Calculated properties

crystal	space group	case	theory	result
MnGaGe	P4/nmm	Co substituting for Mn, 1 in 8	DFT (LDA)	D(E) averaged from about 0.4 eV below to about 0.4 eV above E_F 0.692 states/eV per atom; spin polarisation near the Fermi level -18.34 %; total spin moment per cell 13.72 μ_B; maximum spin magnetic moment on a single atom 2.248 μ_B
In3GaP4	I-42m, No. 121	(100) slab, 14.4-Å-thick slab	DFT-r2SCAN	electron affinity (EA) 4.08 eV